Ta4Nb4W intermetallic [I4/mmm, #139] was studied in r2SCAN, where its elastic constant (C11) equals 303 GPa, its elastic constant (C12) equals 156 GPa, its elastic constant (C13) equals 145 GPa, its elastic constant (C33) equals 309 GPa, its elastic constant (C44) equals 43.7 GPa and its elastic constant (C66) equals 45.1 GPa. Within r2SCAN+rVV10, ordered GaSe0.5S0.5 [P-3m1, #164] is found to have an elastic constant (C11) of 113 GPa, an elastic constant (C12) of 29.9 GPa, an elastic constant (C13) of 10.1 GPa, an elastic constant (C33) of 36.1 GPa, an elastic constant (C44) of 9.6 GPa and an elastic constant (C14) of 0.0 GPa. Zn3InAlSe6 (zinc indium aluminum selenide) [R3, #146] was studied in r2SCAN+rVV10, where its elastic constant (C15) equals -0.1 GPa. Within r2SCAN, β-FeB is found to have an elastic constant (C11) of 361 GPa, an elastic constant (C12) of 175 GPa, an elastic constant (C13) of 124 GPa, an elastic constant (C22) of 496 GPa, an elastic constant (C23) of 120 GPa and an elastic constant (C33) of 459 GPa. Within r2SCAN+rVV10, PbSe (lead selenide) [Cmcm, #63] (remark: elastically unstable) is found to have an elastic constant (C11) of 86.6 GPa, an elastic constant (C12) of 5.0 GPa, an elastic constant (C13) of 51.8 GPa, an elastic constant (C22) of 58.4 GPa, an elastic constant (C23) of 13.3 GPa and an elastic constant (C33) of 85.1 GPa. Zr3CuO (zirconium copper oxide) [Cmcm, #63] was studied in r2SCAN, where its elastic constant (C44) equals 54.9 GPa, its elastic constant (C55) equals 74.5 GPa and its elastic constant (C66) equals 75.1 GPa. Within r2SCAN, Ti7Zn3 intermetallic [C2/m, #12] is found to have an elastic constant (C44) of 71.2 GPa, an elastic constant (C55) of 32.0 GPa, an elastic constant (C66) of 73.7 GPa, an elastic constant (C15) of 23.8 GPa, an elastic constant (C25) of -7.3 GPa and an elastic constant (C35) of -16.0 GPa. Sr5CaSe6 (strontium calcium selenide) [C2/m, #12] was studied in r2SCAN+rVV10, where its elastic constant (C11) equals 87.6 GPa, its elastic constant (C12) equals 23.7 GPa, its elastic constant (C13) equals 31.9 GPa, its elastic constant (C22) equals 87.5 GPa, its elastic constant (C23) equals 31.9 GPa and its elastic constant (C33) equals 79.3 GPa. Within r2SCAN+rVV10, LaRuSb2 [P4/nmm] is found to have an elastic constant (C11) of 153 GPa, an elastic constant (C12) of 67.7 GPa, an elastic constant (C13) of 52.9 GPa, an elastic constant (C33) of 112 GPa, an elastic constant (C44) of 46.4 GPa and an elastic constant (C66) of 70.3 GPa. Ba4BiI5 (barium bismuth iodide) [Immm, #71] was studied in r2SCAN+rVV10, where its elastic constant (C11) equals 33.1 GPa, its elastic constant (C12) equals 15.2 GPa, its elastic constant (C13) equals 10.6 GPa, its elastic constant (C22) equals 30.7 GPa, its elastic constant (C23) equals 6.9 GPa and its elastic constant (C33) equals 45.4 GPa. Within r2SCAN+rVV10, CdTl2SnPo4 [I-42m, #121] is found to have an elastic constant (C11) of 36.4 GPa, an elastic constant (C12) of 20.1 GPa, an elastic constant (C13) of 18.2 GPa, an elastic constant (C33) of 52.7 GPa, an elastic constant (C44) of 16.3 GPa and an elastic constant (C66) of 15.2 GPa. LaRh2Al9 intermetallic [I4_1/amd, #141] was studied in r2SCAN, where its elastic constant (C11) equals 212 GPa, its elastic constant (C12) equals 69.6 GPa, its elastic constant (C13) equals 77.0 GPa, its elastic constant (C33) equals 158 GPa, its elastic constant (C44) equals 46.8 GPa and its elastic constant (C66) equals 73.5 GPa.